First-principles data

Within r²SCAN, YReB4 (Pbam) is found to have a calculated band-gap energy of 0.00 eV.

Within HSE06, ordered Mg0.5Zn0.5TaNbO6 (Cm) is found to have a calculated band-gap energy of 4.08 eV.

Within HSE06, Ba4GeTe2 (I-42d) is found to have a calculated band-gap energy of 1.01 eV.

InVO2F4 (P21/m) was studied in HSE06, where its calculated band-gap energy equals 5.07 eV.